Computed values

r²SCAN+rVV10 gives a 5-layer stack of WS2 in AbA CaC BcB CaC AbA stacking (registry given bottom first, anions in caps) (remark: not checked against measurements) a V_2 − V_1 (mean electrostatic potential at each layer's atoms, layers numbered from the bottom) of 60.7 mV, a net electron transfer from layer 1 to the overlying layer 2 of -1.70 ×10¹² cm⁻², a V_3 − V_2 (mean electrostatic potential at each layer's atoms, layers numbered from the bottom) of 55.0 mV, a net electron transfer from layer 2 to the overlying layer 3 of -1.71 ×10¹² cm⁻², a V_4 − V_3 (mean electrostatic potential at each layer's atoms, layers numbered from the bottom) of -55.0 mV and a net electron transfer from layer 3 to the overlying layer 4 of 1.71 ×10¹² cm⁻². r²SCAN+rVV10//rev-vdW-DF2 predicts that the elementary step Ir(CO)₃* → Ir(CO)₂* + CO* on IrAl(110) with mixed Al/Ir termination (remark: the same calculation in rev-vdW-DF2 missed its lab check) has an activation energy from the adsorbed reactant of 0.09 eV. r2SCAN predicts that an O atom (bonded to 2 In and 2 Zn; 2.65 Å from the defect) at interstitial H (charge +1; as a hydroxyl; nearest metals Zn at 2.3 Å, In at 2.6 Å, In at 2.7 Å, In at 2.8 Å and In at 2.9 Å) in amorphous In-Ga-Zn-O (In:Ga:Zn = 5:1:3) (remark: not checked against measurements; a learned potential made the glass; without the cell's charged background, about 0.2 eV higher per unit of positive charge; with the core hole its sign may differ) has an initial-state contribution to the O 1s binding energy shift from the average over O atoms in the defect-free film of -0.50 eV and an O 1s binding energy shift in the initial-state approximation, relative to the same atom without the defect of 0.20 eV. RPBE//r²SCAN+rVV10 predicts that the reaction GaCl2* + F* + SiCl4(g) → GaCl3* + SiFCl3(g) at the added Ga atom (originally bonded to 6 F) on GaF₃(011̄2) slab with one more GaF₃ unit (surface area of 2.01 nm² per cell) (remark: not checked against measurements) has a reaction energy for uptake of the ligand of -0.46 eV. LDA predicts that layered hexagonal (held flat) GaN with Zr on 18.8% of the cation sites and compensating vacancies on 6.25% of the cation sites (stress-free, one quasi-random Ga36Zr9N48 cell) (remark: not checked against measurements) has a lattice parameter a of 3.352 Å and a c of 4.679 Å. RPBE on r²SCAN geometries gives Mg_{Ni} in orthorhombic NiSi [Pnma, #62] (Δμi ≤ 0 and vacancy E_f ≥ 0 as the only bounds on the rich limits, no limits from other compounds) (remark: not checked against measurements) an E_sol(Mg), Ni-rich, μ_Mg = E_bulk(Mg) of 2.59 eV and an E_sol(Mg), Si-rich, μ_Mg = E_bulk(Mg) of 1.67 eV. HSE06 on r²SCAN geometries gives an O atom (bonded to 2 Ga and 1 Zn at 1.79 to 2.05 Å) in a-Ga-Zn-O (cation ratio Ga:Zn = 2:1) (quenched, defect-free, sample ID 2) (remark: such values missed their lab check; a learned potential made the glass) a ¹⁷O QCC (C_Q) of 5.17 MHz. r²SCAN-D4//ωB97X-D3(BJ) gives gaseous Ti(MeCp)Cl3 (name: trichloro(methylcyclopentadienyl)titanium) (remark: not checked against measurements) a vertical IE of 9.05 eV, an adiabatic ionisation energy of 8.69 eV, a vertical first electron affinity of 1.33 eV, an adiabatic electron affinity Eea of 1.83 eV and a negative-ion vertical detachment energy of 2.07 eV. PBEsol ΔSCF on r²SCAN+rVV10 geometries predicts that a C atom (in a molecule with no bond to the surface; bonded to O and Co; one of 2 alike) of intact adsorbed CoCp(CO)2 on α-cristobalite SiO2(101) with 4.9 single silanols per nm² (coverage 0.61 per nm²) (remark: its lab check passed, but had no case like this) has a BE(C 1s) relative to E_vac of the surface prior to adsorption (single-line experimental calibration) of 293.20 eV. RPBE//r²SCAN+rVV10 predicts that the reaction HfCp2Cl2 → Hf(C5H5)2Cl* + Cl* (HfCp2Cl2 = dichlorobis(cyclopentadienyl)hafnium) on pristine Cu(111) (A = 0.88 nm² per cell) (remark: r2SCAN+rVV10 missed its lab check on barriers) has an activation energy Ea referenced to the adsorbed state of 1.41 eV and a transition-state level, with the zero of energy at the separated reactants of 1.82 eV. binary-encounter-Bethe (BEB) theory on Hartree-Fock orbitals with an ωB97M-V threshold gives gaseous Bi(SiH3) (name: (silyl)bismuth) (remark: not checked against measurements) a total electron-impact ionization cross section Q_ion(50 eV) of 10.5 Å², a total electron-impact ionization cross section Q_ion(70 eV) of 10.1 Å², a total electron-impact ionization cross section Q_ion(100 eV) of 9.00 Å², a total electron-impact ionization cross section Q_ion(200 eV) of 6.34 Å², a total electron-impact ionization cross section Q_ion(500 eV) of 3.40 Å² and a total electron-impact ionization cross section Q_ion(1000 eV) of 1.98 Å². r2SCAN gives orthorhombic Lu₇Te [Cmcm, #63] (r2SCAN-relaxed structure, a < b < c) (remark: a lower, magnetic state may exist) a specific Sharvin conductance, (111) plane of 0.415 ×10¹⁵ S/m². ωB97M(2)//PBE0-D3(BJ) predicts that the gas-phase reaction Al(dmap)Cl2 → Al(dmap)Cl + Cl (dmap: 1-dimethylamino-2-propoxide) (remark: not checked against measurements) has a 298 K enthalpy of reaction of 525.5 kJ/mol. PBEsol on r²SCAN geometries predicts that Pt-site Zn at the energy barrier top for 1/6[112̄] shear on (111) in cubic Pt [Fm3̄m, #225] (remark: not checked against measurements) has an E_seg at the site nearest the fault plane, negative for binding of 0.009 eV and a segregation energy at the lowest-energy site near the fault (negative = bound) of -0.040 eV. scalar-relativistic LDA predicts that a two-atom system of uncharged Nb and Te in free space (most stable electronic state found, E = 0 for the dissociated atoms) (remark: not checked against measurements) has an interaction potential at an internuclear distance of 2.4 Å of -5.076 eV. HSE06 predicts that trigonal NbHg₃F₆ [P3̄1m, #162] (geometry optimized at the r²SCAN level) (remark: without dispersion, so weakly bound layers or chains may lie too far apart) has a resistivity–mean free path product for transport along a, constant-λ approximation of 16.4 ×10⁻¹⁶ Ω m², a resistivity–mean free path product for transport along c, constant-λ approximation of 103000 ×10⁻¹⁶ Ω m² and a ρλ product (constant mean free path, from the direction-averaged conductivity) of 24.7 ×10⁻¹⁶ Ω m². HSE06 predicts that hexagonal AlPtZr [P6̄2c, #190] (geometry optimized at the r²SCAN level) has a specific Sharvin conductance, (0001) plane of 0.400 ×10¹⁵ S/m², a specific Sharvin conductance, (101̄0) plane of 0.185 ×10¹⁵ S/m², a specific Sharvin conductance, (112̄0) plane of 0.189 ×10¹⁵ S/m² and a specific Sharvin conductance, (101̄1) plane of 0.295 ×10¹⁵ S/m². HSE06 on r²SCAN geometries predicts that a Ga atom (bonded to 5 O at 1.84 to 2.11 Å) in amorphous In-Ga-Zn oxide (In:Ga:Zn = 1:3:2) (defect-free, quenched sample 2) (remark: such values missed their lab check; a learned potential made the glass; the sign means little, as η is near 1) has a NQCC C_Q for Ga-71 of 18.5 MHz. r²SCAN with semicore states predicts that a Zn atom (bonded to 4 O at 1.87 to 2.13 Å) in amorphous InGaZnO₄ with a low mass density of 5.24 g cm⁻³ (quenched, defect-free, sample ID 7) (remark: such values missed their lab check; a learned potential made the glass; the sign means little, as η is near 1) has a ⁶⁷Zn quadrupole coupling C_Q (eQV_zz/h) of 29.1 MHz. scalar-relativistic ωB97M-V predicts that a two-atom system of uncharged Ar and Cd in free space (different orbitals for different spins, lowest state found) (remark: the basis may hold a barely bound electron too tightly; unlike r2SCAN's) has a 2M_S at R = 0.45 Å of 2. HSE06 on r²SCAN geometries gives a Ga atom (bonded to 4 O; to 5 O without the defect; 2.31 Å from the defect) at an O vacancy holding one H (charge +1; as H on metal; the missing O was bonded to 3 Ga; nearest metals Ga at 1.9 Å, Ga at 2.3 Å, Ga at 2.3 Å, Zn at 2.5 Å and Ga at 3.4 Å) in amorphous In-Ga-Zn oxide (In:Ga:Zn = 1:2:1) (remark: such values missed their lab check; a learned potential made the glass) a NQCC C_Q for Ga-71 of -21.1 MHz. ωB97M-V//ωB97X-D3(BJ) gives gaseous Mo(CO)4(PH3)⁺ (cation of: tetracarbonyl(phosphine)molybdenum) a 2S+1 (ground state) of 2. transition-state theory on optB88-vdW//r²SCAN+rVV10 (no better than guessing on published processes) gives the initial uptake of bis(ethylbenzene)molybdenum after the inhibitor trimethoxy(propyl)silane (100 Pa; a full layer wherever it stays) on bare W(110) vs. amorphous Si₃N₄ (4.3 nm⁻² NH₂, 4.3 nm⁻² NH) (P_prec = 10 Pa) (remark: r2SCAN+rVV10 missed its lab check on sticking probabilities; first steps on ideal surfaces, not a film's selectivity; one patch of a glass that a learned potential made; the slab has a lower form; this approach missed its lab check on selectivity) a log10 of the W(110)/Si₃N₄ uptake rate ratio at 150 °C of -3.8. LDA on PBEsol geometries predicts that vacancies created by randomly removing N atoms in tetragonal W₂N [I4₁/amd, #141] (6.2 defects per 100 lattice sites, i.e. 19% of the N sublattice) has a g(EF), electronic density of states per atom at the Fermi level of 0.47 states/(eV atom). r2SCAN gives brittle cleavage on a (111) plane containing an interstitial hydrogen layer in cubic Si [Fd3̄m, #227] (Γ_H = 15.61 nm⁻² (2 per primitive 2D cell), cell charge q = 0, cleaved between atomic planes spaced by 2.36 Å) (remark: the guests by themselves already part the crystal) a tensile stress across the cleavage plane when rigidly opened by 2.2 Å of 0.01 GPa. PBEsol (partly with r²SCAN force constants) + T-matrix and Boltzmann transport predicts that S_{As} in ZB GaAs (N_defect = 1e20 cm^-3, charge state +1, free-carrier scattering omitted) (remark: the same calculation in r2SCAN missed its lab check on dopants that give free carriers; the defect's scattering is probably a little low) has a lattice thermal conductivity κL at 200 K of 48.1 W/mK, a lattice thermal conductivity κL at 400 K of 23.0 W/mK and a lattice thermal conductivity κL at 600 K of 14.7 W/mK. r2SCAN predicts that a freestanding 3.04 nm thick membrane with (110) surface orientation, made of cubic AlNi [Pm3̄m, #221] (thickness: 15 atomic layers, top-side adsorbate: ordered H at 8.6 atoms/nm², temperature: 300 K, transport direction: [001]) (remark: not checked against measurements) has a width-normalized ballistic conductance of 32.6 G₀/nm, a G_ballistic/A of 0.832 ×10¹⁵ S/m², a specific ballistic conductance (G/A) divided by its bulk value of 0.842, a conductivity normalised by its bulk value at the same constant τ of 0.692 and a ballistic conductance relative to the clean film along the same crystal direction of 0.883. r²SCAN+rVV10 gives a 4-atom Mn cluster on bare AlN(10-10) (lowest heaped or upright form) a minimum Mn–Mn distance within the cluster of 2.55 Å, a minimum distance to surface N atoms of 1.96 Å, a cluster net charge from Bader analysis of 0.57 e, a total Hirshfeld spin moment of the cluster of 8.0 μ_B and a cluster/support interaction energy with the isolated cluster kept at its adsorbed geometry (positive for attraction) of 5.51 eV. optB88-vdW//rev-vdW-DF2 predicts that the net deposition reaction Ni(CH₂CHCH₂)₂ (g) + 2⁄3 Si₃H₈ (g) -> NiSi₂ (s) + 3 C₂H₂ (g) + 14⁄3 H₂ (g) (remark: this method missed its lab check, putting depositions too far uphill) has a ΔE_rxn (electronic) of 4.78 eV, a Gibbs free energy change at 200 °C for gaseous reactants and products each at 1 bar of 0.47 eV, a Gibbs free energy change at 300 °C for gaseous reactants and products each at 1 bar of -0.28 eV and a Gibbs free energy change at 400 °C for gaseous reactants and products each at 1 bar of -1.05 eV. r²SCAN-D4/SMD//B3LYP-D4 gives In–N hydrolysis (cluster: In(OH)₂(H₂O)-NH₂, model for: InN, reagent and solvent: water) (hydrolysis pathway, in pure water, 3 extra water molecules treated explicitly) (remark: this method missed its lab check; includes the metal's uptake of water; the metal may hold too few waters) a G(reactant complex) − G(separated reactants) at 25 °C of -13.2 kJ/mol, a free energy barrier to In–N bond breaking measured from the isolated reactants at 25 °C of 27.9 kJ/mol and a Gibbs energy ΔG of the post-reactive complex relative to the reactants at infinite separation (25 °C) of 4.2 kJ/mol. rev-vdW-DF2 on r²SCAN+rVV10 geometries gives one Al atom on free-standing monolayer 1H-MoS2 with Re in place of one Mo (remark: the same calculation in r2SCAN+rVV10 missed its lab check) a depth of the deepest binding site below the free-atom energy (positive if bound) of 1.85 eV, a saddle-point energy for passing through, measured from the free-atom limit of 1.11 eV, a relative energy of the deepest site (zero: adatom on pristine sheet) of -0.35 eV and a ΔETS for passing through the sheet (ref. adatom on pristine sheet) of 2.60 eV. CCSD(T)//ωB97X-D3(BJ) predicts that the gas-phase dissociative electron attachment e⁻ + disilazane → SiH3NHSiH2⁻ + H (remark: not checked against measurements) has a thermochemical threshold at 0 K of 2.49 eV.